{"compound": "layered hexagonal AlN co-doped with 8.33 cat% Be and 8.33 cat% Zr, held flat", "system": "cell and ions relaxed to zero stress, single Al40Be4Zr4N48 SQS cell", "method": "HSE06 on r²SCAN+rVV10 geometries", "remark": "not checked against measurements", "ΔE vs. wurtzite (B4) [meV per formula unit]": 173.8}
{"compound": "NaCl-type Al0.67Sc0.33N with 2.08% Ca and 2.08% Ti substitution on the cation sublattice", "system": "cell and ions relaxed to zero stress, single Al30Sc16TiCaN48 SQS cell", "method": "r2SCAN", "remark": "the same calculation in r2SCAN+rVV10 missed its lab check", "ΔE vs. wurtzite (B4) [meV per formula unit]": 148.4}